DFT results

Calculations on Ag₂GaAlO₄ (space group I-4, #82) with PBEsol (remark: doubtful: the gap is so narrow that the bands may be inverted) yield a m_h* (harmonic average over directions) of 2.501 m_e.